Mg3NiCu2 (Cmmm) by DFT (r2SCAN) => CIELAB lightness 87, a* -3, CIELAB b* (+ yellow, − blue) -3, C* 4
Pt8LaCaB2 (P6/mmm) by DFT (r2SCAN) => CIELAB lightness 80, a* 3, CIELAB b* (+ yellow, − blue) 3, C* 4